tetragonal Sr$_{2}$RuRhSi$_{2}$ [P-4m2, tetragonal]
functional: r2SCAN
average Bader volume per Sr atom: 26.1 Å³
average Bader volume per Ru atom: 20.6 Å³
average Bader volume per Rh atom: 20.4 Å³
average Bader volume per Si atom: 27.9 Å³

triclinic Mn$_{2}$CrV$_{3}$(PO$_{4}$)$_{6}$ [P1, triclinic]
functional: r²SCAN+U
average Bader volume per Mn atom: 11.5 Å³
average Bader volume per Cr atom: 7.6 Å³
average Bader volume per V atom: 7.1 Å³
average Bader volume per P atom: 2.8 Å³
average Bader volume per O atom: 15.1 Å³

Ag6ZnF8 [R-3]
functional: r2SCAN
average Bader volume per Ag atom: 17.2 Å³
average Bader volume per Zn atom: 8.1 Å³
average Bader volume per F atom: 11.8 Å³

trigonal TlCdAsCl$_{6}$ [P312, trigonal]
functional: r²SCAN+rVV10
average Bader volume per Tl atom: 32.6 Å³
average Bader volume per Cd atom: 15.9 Å³
average Bader volume per As atom: 14.1 Å³
average Bader volume per Cl atom: 31.8 Å³

rhombohedral Ba$_{2}$NiPt [R3m, rhombohedral]
functional: r²SCAN+rVV10
average Bader volume per Ba atom: 43.4 Å³
average Bader volume per Ni atom: 18.8 Å³
average Bader volume per Pt atom: 29.1 Å³

tetragonal LiIrSb [P4/nmm, tetragonal]
functional: r2SCAN
average Bader volume per Li atom: 3.5 Å³
average Bader volume per Ir atom: 21.9 Å³
average Bader volume per Sb atom: 29.6 Å³

monoclinic Bi$_{2}$Pd$_{3}$O$_{8}$ [C2/m, monoclinic]
functional: r2SCAN
average Bader volume per Bi atom: 19.6 Å³
average Bader volume per Pd atom: 12.5 Å³
average Bader volume per O atom: 12.8 Å³

monoclinic KNaAuP [P2$_{1}$/m, monoclinic]
functional: r²SCAN+rVV10
average Bader volume per K atom: 20.5 Å³
average Bader volume per Na atom: 10.9 Å³
average Bader volume per Au atom: 29.7 Å³
average Bader volume per P atom: 35.7 Å³

rhombohedral PbY$_{2}$CdO$_{6}$ [R3, rhombohedral]
functional: r2SCAN
average Bader volume per Pb atom: 14.6 Å³
average Bader volume per Y atom: 12.8 Å³
average Bader volume per Cd atom: 15.3 Å³
average Bader volume per O atom: 14.7 Å³

tetragonal Y$_{2}$GeS [I4$_{1}$/amd, tetragonal]
functional: r2SCAN
average Bader volume per Y atom: 15.8 Å³
average Bader volume per Ge atom: 33.9 Å³
average Bader volume per S atom: 28.6 Å³

SbO2F [Pnna]
functional: r2SCAN
average Bader volume per Sb atom: 9.5 Å³
average Bader volume per O atom: 16.4 Å³
average Bader volume per F atom: 13.8 Å³

LiSrPdAs2 [I-4m2]
functional: r2SCAN
average Bader volume per Li atom: 3.4 Å³
average Bader volume per Sr atom: 18.6 Å³
average Bader volume per Pd atom: 22.4 Å³
average Bader volume per As atom: 27.0 Å³

orthorhombic BaCa$_{2}$Au [Immm, orthorhombic]
functional: r2SCAN
average Bader volume per Ba atom: 35.2 Å³
average Bader volume per Ca atom: 31.0 Å³
average Bader volume per Au atom: 51.5 Å³

monoclinic PuICl$_{6}$ [C2/m, monoclinic]
functional: r²SCAN+rVV10
average Bader volume per Pu atom: 16.9 Å³
average Bader volume per I atom: 44.3 Å³
average Bader volume per Cl atom: 32.1 Å³

triclinic C$_{10}$H$_{20}$Cl$_{2}$CuN$_{4}$O$_{10}$ [P-1, triclinic]
functional: r²SCAN+rVV10
average Bader volume per N atom: 11.1 Å³
average Bader volume per H atom: 3.3 Å³
average Bader volume per Cu atom: 11.2 Å³
average Bader volume per C atom: 7.2 Å³
average Bader volume per O atom: 17.6 Å³
average Bader volume per Cl atom: 28.6 Å³

tetragonal Ni$_{4}$Pt$_{3}$ [I4/mmm, tetragonal]
functional: r2SCAN
average Bader volume per Ni atom: 10.4 Å³
average Bader volume per Pt atom: 15.9 Å³

orthorhombic Y$_{2}$CuSn [Amm2, orthorhombic]
functional: r2SCAN
average Bader volume per Y atom: 18.0 Å³
average Bader volume per Cu atom: 28.3 Å³
average Bader volume per Sn atom: 36.0 Å³

monoclinic KV(SO$_{4}$)$_{2}$ [C2/m, monoclinic]
functional: r²SCAN+U
average Bader volume per K atom: 20.1 Å³
average Bader volume per V atom: 7.9 Å³
average Bader volume per S atom: 3.5 Å³
average Bader volume per O atom: 15.6 Å³

tetragonal Y$_{5}$InGa$_{2}$ [I4/mcm, tetragonal]
functional: r2SCAN
average Bader volume per Y atom: 20.2 Å³
average Bader volume per In atom: 47.8 Å³
average Bader volume per Ga atom: 33.5 Å³

rhombohedral Ca$_{3}$Pd$_{7}$Ag$_{2}$ [R-3m, rhombohedral]
functional: r2SCAN
average Bader volume per Ca atom: 13.9 Å³
average Bader volume per Pd atom: 20.9 Å³
average Bader volume per Ag atom: 19.1 Å³

orthorhombic LaNi$_{6}$Al$_{6}$ [Immm, orthorhombic]
functional: r2SCAN
average Bader volume per La atom: 19.5 Å³
average Bader volume per Ni atom: 16.7 Å³
average Bader volume per Al atom: 10.0 Å³

monoclinic Sr$_{2}$GeO$_{4}$ [P2$_{1}$/c, monoclinic]
functional: r2SCAN
average Bader volume per Sr atom: 16.7 Å³
average Bader volume per Ge atom: 7.9 Å³
average Bader volume per O atom: 15.7 Å³

Ta2Ni3Ga [P63/mmc]
functional: r2SCAN
average Bader volume per Ta atom: 14.9 Å³
average Bader volume per Ni atom: 12.3 Å³
average Bader volume per Ga atom: 12.6 Å³

La2PtSi2 [C2/m]
functional: r2SCAN
average Bader volume per La atom: 23.5 Å³
average Bader volume per Pt atom: 25.7 Å³
average Bader volume per Si atom: 21.9 Å³